Computed values

| Formula | Case | Functional | Remark | Result |
|---|---|---|---|---|
| diamond cubic Si | B–Fe complex (B_Si–Feᵢ), charge 0, spin 3/2, about C3v symmetry, nucleus: Si with 4 Si at 2.36 to 2.39 Å and 1 Fe at 2.81 Å, 2.81 Å from the atom with the most spin, mean of 3 alike | HSE06 | the isotropic part lacks core polarization | smallest-magnitude principal value of the ²⁹Si hyperfine tensor -5.01 MHz; ²⁹Si hyperfine parameter A2 (principal values ordered by magnitude) -6.98 MHz; largest-magnitude principal component of A(²⁹Si) -8.01 MHz |
| zinc-blende GaAs | As antisite on the Ga site (As_Ga), charge +1, spin 1/2, about Td symmetry, nucleus: Ga with 4 As at 2.45 to 2.46 Å, 6.13 Å from the atom with the most spin, mean of 12 alike | HSE06 | - | spin-up minus spin-down electron count in the atom's Voronoi cell 0.004 electrons; site-projected net spin of s character (PAW sphere) 0.002 electrons; site-projected net spin of p character (PAW sphere) 0.003 electrons |
| amorphous In-Zn oxide (In:Zn = 1:1) | In atom (with a share of the trapped electrons; neighbours O at 2.22, 2.33 and 2.38 Å; nearest metal Zn at 3.20 Å; 1.74 Å from the defect) at an O vacancy (charge 0; the missing O was bonded to 2 In and 1 Zn; nearest metals In at 1.7 Å, Zn at 2.0 Å, In at 2.2 Å, In at 3.1 Å and Zn at 3.8 Å) | HSE06 on r2SCAN geometries | such values missed their lab check, which had only other elements; a learned potential made the glass | C_Q (e²qQ/h) of ¹¹⁵In -259 MHz; asymmetry parameter of the nuclear quadrupole interaction 0.62 |
| aqueous conversion of [CoCl2(OH)(H2O)3] (octahedral, singlet) to [CoCl2(OH)(H2O)2] (trigonal bipyramidal, quintet) | any H2O consumed or released counted as liquid water | LC-ωPBE-D3(BJ)/SMD//B3LYP-D4 with no outer waters | not checked against measurements; a closed shell was kept, though an open one is lower | Gibbs energy change under standard-state conditions at 25 °C -17.8 kJ/mol |